Simulation summary

derived from AMSET without the carriers' screening of phonons (r2SCAN's bands fitted to HSE06's, with spin-orbit coupling), and from the phonons' Boltzmann equation (r2SCAN) run on Mg5SeS4 in R-3m, temperature: 900, bands: hse06, carriers: electrons, doping: 19 finished: peak n-type ZT at 900 K with the lattice thermal conductivity scaled from 300 K = 0.299